Computed values

AgCuFeO2 (space group Pnma); PBE+U; net magnetization: 0.00 Bohr magnetons per atom
HfMn3Fe3SiGe5 (space group P2), -0.8% biaxial strain in the (100) plane; r2SCAN; net magnetization: 0.97 Bohr magnetons per atom